Calculated properties

cubic CuAu<sub>3</sub> (Pm-3m), [110]–[001] shear strain: +3.6%; r2SCAN meta-GGA; mean distance to the closest neighbouring atom: 2.800 angstrom; shortest bond length from Cu to its first coordination sphere: 2.800 angstrom; maximum first-shell bond length around copper: 2.872 angstrom
orthorhombic Ni<sub>2</sub>Y<sub>2</sub>Si (Immm), lattice parameters set to Sc<sub>2</sub>Ni<sub>2</sub>Si values; r2SCAN meta-GGA; mean distance to the closest neighbouring atom: 2.474 angstrom; mean distance d<sub>avg</sub> of the 15 nearest atoms from the Y site: 2.978 angstrom
cubic PtRu<sub>3</sub> (Pm-3m), lattice parameters set to Fe<sub>3</sub>Pt values; r2SCAN meta-GGA; mean distance to the closest neighbouring atom: 2.648 angstrom; mean distance d<sub>avg</sub> of the 12 nearest atoms from the Ru site: 2.648 angstrom
monoclinic Mo<sub>2</sub>H (C2/m), lattice parameters set to V<sub>2</sub>H values; r2SCAN meta-GGA; mean distance to the closest neighbouring atom: 1.862 angstrom; avg. 1NN shell distance (Mo site): 1.862 angstrom
tetragonal NaSrBa<sub>2</sub> (P4mm), lattice parameters set to Ba<sub>2</sub>SrCa values; r2SCAN meta-GGA; mean distance to the closest neighbouring atom: 4.154 angstrom; mean distance d<sub>avg</sub> of the 14 nearest atoms from the Na site: 4.443 angstrom
cubic PbCoNb (F-43m), lattice parameters set to NbIrPb values; r2SCAN meta-GGA; mean distance to the closest neighbouring atom: 2.723 angstrom; mean distance d<sub>avg</sub> of the 8 nearest atoms from the Co site: 2.723 angstrom
hexagonal Sn<sub>2</sub>Al<sub>3</sub>RuY<sub>3</sub> (P-62m), lattice parameters set to Sc<sub>3</sub>RuAl<sub>3</sub>Sn<sub>2</sub> values; r2SCAN meta-GGA; mean distance to the closest neighbouring atom: 2.718 angstrom; mean distance d<sub>avg</sub> of the 11 nearest atoms from the Y site: 3.120 angstrom
trigonal Ni<sub>2</sub>LuMgP<sub>2</sub> (P-3m1), lattice parameters set to MgLaNi<sub>2</sub>P<sub>2</sub> values; r2SCAN meta-GGA; mean distance to the closest neighbouring atom: 2.482 angstrom; mean distance d<sub>avg</sub> of the 14 nearest atoms from the Lu site: 3.024 angstrom
trigonal Zn<sub>5</sub>CdTe<sub>6</sub> (P3m1), lattice parameters set to MgZn<sub>5</sub>Te<sub>6</sub> values; r2SCAN meta-GGA; mean distance to the closest neighbouring atom: 2.652 angstrom; mean distance d<sub>avg</sub> of the 4 nearest atoms from the Cd site: 2.781 angstrom
rock-salt PbSe (Fm-3m), +4.5% shear strain between [110] and [001]; r2SCAN+rVV10; mean distance to the closest neighbouring atom: 3.070 angstrom; shortest bond length from Se to its first coordination sphere: 3.070 angstrom; maximum first-shell bond length around selenium: 3.071 angstrom
orthorhombic HfSnSi<sub>2</sub>O<sub>8</sub> (Cmmm), lattice parameters set to SnGeSi<sub>2</sub>O<sub>8</sub> values; r2SCAN meta-GGA; mean distance to the closest neighbouring atom: 1.783 angstrom; mean distance d<sub>avg</sub> of the 6 nearest atoms from the Hf site: 1.998 angstrom
YSc2In2N5 (Cm), +4.5% biaxial strain in the (001) plane, other dimensions held; r2SCAN meta-GGA; mean distance to the closest neighbouring atom: 2.291 angstrom; shortest bond length from Sc to its first coordination sphere: 2.230 angstrom; maximum first-shell bond length around scandium: 2.471 angstrom